Formula & Space group & Case & Method & Remark & Result \\
\hline
hydroxylated α-cristobalite SiO2(101) (single silanols, 4.9 OH/nm²) & - & O atom (in C4H12NO3Si; bonded to 2 O; accepting an H bond from O) of the adsorbed product of the step O-SiH2(NEt2)* + O3 → O-SiH2(NEtCHMe-OOOH)* (earlier: SiH2(NEt2)2 binds at O-H and loses NEt2 as HNEt2), areal coverage of 0.61 per square nanometer & r2SCAN on r2SCAN+rVV10 geometries & the product may have lower forms & Bader charge of O (ground state) -0.11 e \\
monoclinic hafnium oxide & - & Cu-Lu pair (Cu_i–Lu_Hf), defect charge of -2 & r2SCAN & - & Bader charge of O (mean over 2 atoms 3.2 Å from the defect's centre) -1.33 e; Bader charge of Hf (one atom 3.3 Å from the defect's centre) 2.61 e; Bader charge of O (one atom 3.3 Å from the defect's centre) -1.37 e; Bader charge of Hf (one atom 3.5 Å from the defect's centre) 2.46 e; Bader charge of O (one atom 3.5 Å from the defect's centre) -1.35 e; Bader charge of Hf (one atom 4.0 Å from the defect's centre) 2.56 e \\
α-Al2O3 & R-3c & N on O's site next to Zr on Al's site, charge 0 & r2SCAN & - & Bader charge of O (one atom 2.7 Å from the defect's centre) -1.68 e; Bader charge of O (one atom 2.9 Å from the defect's centre) -1.68 e; Bader charge of O (one atom 3.0 Å from the defect's centre) -1.68 e; Bader charge of O (one atom 3.1 Å from the defect's centre) -1.62 e; Bader charge of O (one atom 3.3 Å from the defect's centre) -1.67 e; Bader charge of O (one atom 3.4 Å from the defect's centre) -1.67 e \\
hydroxylated bixbyite In2O3(111) substrate with 3.4 × 10¹⁴ bridging OH groups/cm² & - & surface O atom (bonded to 2 H and In; donating an H bond to Cl, donating an H bond to O; 0.6 Å above the adsorbate-free surface's top heavy atom) beside reacted HCl (split into Cl (on In) and H (on O)), areal coverage of 0.56 per square nanometer & r2SCAN on r2SCAN+rVV10 geometries & other products may be lower & Bader charge of O (ground state) -1.30 e; Bader charge of O (with the core hole, counting its charge) -0.88 e \\
hafnium silicate & No. 141 & H-P pair (H_i–P_Si), charge -2, atom: O with 1 P at 1.60 Å and 2 Hf at 2.16 to 2.34 Å, 1.6 Å from the defect & r2SCAN & - & Bader charge of O (ground state) -1.45 e; change in the Bader charge of O (from the perfect crystal) 0.03 e \\
hydroxylated m-ZrO2(-111) slab with 4.5 bridge-bonded OH per nm² of surface & - & O atom (in C3H9NOZr; bonded to H and Zr, and to Zr of the surface) of the adsorbed product of the step (O)2Zr(NEtMe)2* + H2O → (O)2Zr(NEtMe)(OH)* + HNEtMe (earlier: Zr(NEtMe)4 binds at O-H and loses NEtMe as HNEtMe, then the grafted group loses NEtMe as HNEtMe to another O-H), areal coverage of 0.75 per square nanometer & r2SCAN on r2SCAN+rVV10 geometries & the product may have lower forms & Bader charge of O (ground state) -1.30 e; Bader charge of O (with the core hole, counting its charge) -0.81 e; adsorbate's gain of Bader electrons with the core hole (which overstates the charge transfer) 0.24 \\
AlN(0001) with 75% F coverage relative to the top-layer Al sites & - & O atom (bonded to C, and to Al of the surface) of intact adsorbed acetylacetone (enol), areal coverage of 1.00 per square nanometer & r2SCAN on r2SCAN+rVV10 geometries & the slab has an unscreened polarization field; a bond of the surface opens & Bader charge of O (ground state) -1.37 e; Bader charge of O (with the core hole, counting its charge) -0.80 e; adsorbate's gain of Bader electrons with the core hole (which overstates the charge transfer) 0.13 \\
HZO & No. 7 & N-La pair (N_O–La_Zr), polar orthorhombic polymorph, (001) planes occupied alternately by hafnium and zirconium, defect of net charge 0 at the oxygen position 2.04 to 2.16 Å from 2 Zr and 2.13 Å from 1 Hf & r2SCAN & - & Bader charge of O (mean over 2 atoms 2.9 Å from the defect's centre) -1.33 e; Bader charge of O (mean over 2 atoms 3.1 Å from the defect's centre) -1.33 e; Bader charge of O (mean over 2 atoms 3.4 Å from the defect's centre) -1.34 e; Bader charge of O (one atom 3.7 Å from the defect's centre) -1.33 e; Bader charge of Zr (one atom 3.7 Å from the defect's centre) 2.66 e; Bader charge of O (one atom 4.5 Å from the defect's centre) -1.35 e \\